Within r2SCAN+rVV10, Bi2Ge3Te6 (space group No. 160) is found to have an rms displacement of Bi along c at 298 K of 0.144 Å, an rms displacement of Bi perpendicular to c at 298 K of 0.106 Å, an rms displacement of Ge along c at 298 K of 0.145 Å, an rms displacement of Ge perpendicular to c at 298 K of 0.124 Å, an rms displacement of Te along c at 298 K of 0.139 Å and an rms displacement of Te perpendicular to c at 298 K of 0.103 Å.